| Formula | Symmetry | System | Functional | Remark | Result | observed |
|---|---|---|---|---|---|---|
| rock-salt scandium nitride | Fm-3m | - | WC | - | average DOS within approximately ±0.2 eV of the Fermi level 0.025 states/eV per atom | - |
| ordered Ge0.75Si0.25 | P21/m | +2% (001) biaxial strain | LDA | - | softest optical mode frequency at q = 0 (negative if unstable) 60.96 1/cm | - |
| HfAc2N2S2 | I4/mmm | - | HSE06 | - | electron band mass 0.39 m0 | - |
| Ti3SnPb2O9 | P4/mmm | - | LDA | - | directional harmonic mean hole mass ⟨1/mh*⟩⁻¹ 0.425 m0 | - |
| iron monophosphide (FeP) | I4/mmm | - | r2SCAN+SOC | - | calculated band gap 0.00 eV | - |
| TiZr6Bi | P3 | - | PBEsol | - | formation energy from the elements -0.14 eV per atom | - |
| CdZn5S6 | R3 | +3% uniaxial strain along [11-20] | PBEsol | - | calculated band gap 1.77 eV | - |
| GeSeTe | P3m1 | - | r2SCAN+rVV10 | - | average DOS within approximately ±0.2 eV of the Fermi level 0.497 states/eV per atom; mean magnitude of the group velocity on the Fermi surface 8.981 10⁵ m/s | - |
| ScNaTe2 | R-3m | - | LDA | - | median energy of optical transitions 3.226 eV | - |
| SnCuSb2 | I-42d | - | r2SCAN | without LO-TO splitting | top zone-centre optical mode 204 1/cm | - |
| ZnAl2SnN4 | I-42m | - | HSE06 | - | volume 11.8 A^3/atom | - |
| Pb4GeTe5 | R-3m | - | PET-OMat-S (machine-learned potential) | - | B0 38 GPa | - |
| Tl3NaS2 | P-4m2 | - | PET-OMat-S (machine-learned potential) | without LO-TO splitting | top zone-centre optical mode 161 1/cm | - |
| Al5Ga2Sb7 | R3m | +2% (0001) biaxial strain | r2SCAN | - | electron band mass 0.12 m0 | - |
| AlInSe3 | Cmc21 | +3% (010) biaxial strain | HSE06+D3 | - | largest Al–ligand distance in the first coordination shell 2.451 Å; out-of-plane strain ε⊥ for the (010) orientation -2.153 % | - |
| C14H12F12I2N2 | P-1 | - | HISS | doubtful | directional harmonic mean hole mass ⟨1/mh*⟩⁻¹ 6.358 m0 | - |
| NiCo3Fe4 | Pmmm | - | PET-OMat-S (machine-learned potential) | - | formation energy from the elements -0.02 eV per atom | - |
| carbon disulfide (CS2) | P42/mnm | - | vdW-DF2 | doubtful | directional harmonic mean hole mass ⟨1/mh*⟩⁻¹ 1.298 m0 | - |
| Pt4FePd3 | P4/mmm | - | HSE06 | - | calculated band gap 0.00 eV | - |
| C4H5N3Se5 | P-1 | - | HSE06+D3(BJ) | - | calculated band gap 1.83 eV | - |
| Zn5Pb2S5Se2 | R3m | - | PET-OMat-S (machine-learned potential) | - | volume 24.9 A^3/atom | - |
| cubic Laves phase LaAl2 | Fd-3m | - | vdW-DF | - | B0 57 GPa | bulk modulus 69 GPa |
| Ni4Co3Fe8Mn | P4mm | - | HSEsol | - | magnetization M 2.20 μ_B/atom | - |
| Hf8V3CrIr4 | Pm-3m | - | PET-OMat-S (machine-learned potential) | - | G_VRH 65.79 GPa; Young's modulus E in the Hill approximation 175.0 GPa; C11 259.0 GPa; C12 127.5 GPa; C44 65.83 GPa; VRH Poisson's ratio 0.330 | - |
| Pb4HgSe4Te | I4mm | - | HSE06 | - | calculated band gap 0.00 eV | - |
| CrMgRbCl6 | P312 | AFM, alternating (0001) planes | r2SCAN | - | magnetization M 0.00 μ_B/atom | - |
| SnAg2CaS4 | I222 | - | r2SCAN | - | volume 23.7 A^3/atom | - |
| BiInLi2Br6 | R-3 | - | PBEsol | - | density 4.259 g cm⁻³; nearest-neighbor distance averaged over all atoms 2.790 Å; lattice parameter a 6.911 Å; length of lattice vector c 23.10 Å; average distance from the Li site to its 6 nearest neighbors 2.752 Å | - |
| CSi7 | I-42m | - | r2SCAN | - | volume 17.1 A^3/atom | - |
| Rb2PdH6 | Fm-3m | -0.5% biaxial strain in the (001) plane | MGGAC | doubtful | directional harmonic mean hole mass ⟨1/mh*⟩⁻¹ 4.190 m0 | - |
| Co5Ni2 | C2/m | - | r2SCAN | - | magnetization M 1.48 μ_B/atom | - |
| CdSr2BaTe4 | P2/m | - | optB88-vdW | - | electron band mass 0.12 m0 | - |